First-principles data

hexagonal GeSi5 [P-6m2, No. 187], neutral Si vacancy defect (Vac_Si) (site 5 of 5), 48-atom host supercell, Si-rich regime
functional: r2SCAN
remark: doubtful: the cell, or its vacuum, may be too small for this result
defect formation energy: 2.93 eV

rutile MoO2 [P42/mnm], (110) surface, 13.1 Å film
functional: r2SCAN
average nearest-neighbour interatomic distance: 1.968 Å
film thickness measured between the outermost atomic centers: 12.32 Å
closest atom–atom distance: 1.908 Å

trigonal Mg6OSn2 [P-3m1, No. 164]
functional: MS-PBEl
DOS within ~0.4 eV of E_F: 0.260 states/eV per atom

cubic IrTa7 [Pm-3, No. 200], neutral Ir vacancy defect (Vac_Ir), supercell of 32 atoms
functional: r2SCAN
average outward displacement of the defect's nearest neighbors: 0.050 Å
maximum host-atom displacement Δr_max: 0.053 Å

trigonal Cu2In3Y3 [P31m, No. 157], neutral Cu on the In site (Cu_In), supercell of 24 atoms
functional: HSE06
DOS within ~0.4 eV of E_F: 0.533 states/eV per atom

tetragonal ordered CdSe0.5Te0.5 [P4/nmm, No. 129], (100) surface plane, thickness t = 4.2 Å
functional: PBEsol+D3(BJ)
ionisation energy: 4.80 eV

Cr4Rh4Ni5 [I4/m], (110) surface, 13.0 Å film
functional: r2SCAN+rVV10
DOS within ~0.2 eV of E_F: 1.016 states/eV per atom
spin polarization around the Fermi energy: 42.42 %
maximum spin magnetic moment on a single atom: 3.200 μ_B

As2O3, As-site Si (Si_As) (site 2 of 2) in a sheet, 1 of 8 replaced
functional: WC
remark: doubtful
E_vac − E_CBM: 2.99 eV

PtNb2S4Se2 [C2/m]
functional: SOGGA
DOS within ~0.2 eV of E_F: 0.188 states/eV per atom

monoclinic BeK2O2 [P2_1/c, No. 14], (010) surface plane, thickness t = 11.5 Å
functional: PBEsol
E_vac − E_CBM: 1.33 eV

Mg2HgZn2Se5 [R3m], (11-20) surface, 4.1 Å film
functional: HSE03
calculated band gap E_g: 2.84 eV

PdCo2RhO6 [R3]
functional: PBEsol
DOS within ~0.4 eV of E_F: 0.475 states/eV per atom
spin polarization around the Fermi energy: 15.48 %
maximum spin magnetic moment on a single atom: 0.378 μ_B

tetragonal BiOCl [P4/nmm], sheet, 1 layer
functional: r2SCAN+D3(BJ)
m_h* (harmonic average over directions): 0.791 m_e

tetragonal As2CaRu2 [I4/mmm, No. 139], (100) surface plane, thickness t = 4.2 Å
functional: MGGAC
calculated band gap E_g: 0.00 eV

tetragonal As4Cd2GeSn [I-42m, No. 121], neutral Cu at an interstitial site (Cu_i), supercell size: 32 atoms, reference: pure elements
functional: r2SCAN+SOC
remark: doubtful: it includes the strain energy of another functional's geometry
defect formation energy: 0.94 eV

rhombohedral CS4Sc8 [R-3m, No. 166]
functional: MACE-MPA-0 (machine-learned potential)
Hill-averaged shear modulus G_H: 42.72 GPa
E_Hill: 107.1 GPa
elastic tensor component C11: 120.6 GPa
elastic tensor component C12: 43.77 GPa
elastic tensor component C13: 43.83 GPa
elastic tensor component C33: 149.9 GPa

Zr2AgSe4 [I41/amd]
functional: optB86b-vdW
DOS within ~0.4 eV of E_F: 0.453 states/eV per atom

rhombohedral Pb4S5Sn [R-3m, No. 166], (11-20) surface plane, thickness t = 8.3 Å
functional: HSE06
E_vac − E_CBM: 3.08 eV

hexagonal C2GaPZr4 [P-6m2, No. 187]
functional: r2SCAN
cell length a: 3.407 Å
lattice parameter c: 13.08 Å

rhombohedral BaNi3 [R-3m, No. 166]
functional: v2-sregTM
DOS within ~0.2 eV of E_F: 0.932 states/eV per atom
average Fermi velocity: 2.815 10⁵ m/s

cubic CdGdPd2 [Fm-3m, No. 225]
functional: r2SCAN
calculated band gap E_g: 0.00 eV

Sn2SSe3 [Pmn21], sheet, 1 layer
functional: PET-OMat-S+D3(BJ) (machine-learned potential)
E_f: -0.33 eV/atom

orthorhombic Al4Cu2Ir [Cmmm, No. 65]
functional: HSE12s
DOS within ~0.4 eV of E_F: 0.194 states/eV per atom

TeZr, (110)-oriented slab, ≈10 Å thick, Te → S substitution at the outermost Te sites
functional: PBEsol
average nearest-neighbour interatomic distance: 2.745 Å
thickness excluding van der Waals radii: 9.179 Å
substituent–host NN distance in the slab: 2.519 Å